Computed values

PET-MAD-S 1.6+D3(BJ) (machine-learned potential) gives AlAs4In4Sb (space group R3m) a bulk modulus B_0 of 56 GPa. PET-OMat-S (machine-learned potential) gives InN4Sc2Y (space group C2/m) a bulk modulus B_0 of 172 GPa. GGA-PBEsol predicts that orthorhombic Br2Pb has a bulk modulus B_0 of 23 GPa. GGA-PBEsol gives MnOSc2 (space group R3m) a bulk modulus B_0 of 103 GPa. GGA-PBEsol predicts that AgAs2CuGa4S4 (space group C222) has a bulk modulus B_0 of 74 GPa. GGA-PBEsol predicts that Li2TaNbO6 (space group R3) has a bulk modulus B_0 of 124 GPa. rVV10 predicts that Po3Se8Te (space group C2) has a bulk modulus B_0 of 31 GPa. GGA-PBEsol gives Hf2NSn (space group R-3m) a bulk modulus B_0 of 155 GPa.